Simulation summary

Task: estimate the GAM result for SrNaAt₃ (P6₃/mmc) (pressurized to 3 GPa).
Answer: mean atomic volume 46.1 Å³/atom